Computed values

AlLi<sub>2</sub>H<sub>5</sub> in P4/mmm by GW (G0W0 from r²SCAN) -> calculated smallest direct gap 4.477 eV
Na2LaO6I in R-3, +2% biaxial strain in the (11-20) plane by HSE -> calculated smallest direct gap 4.359 eV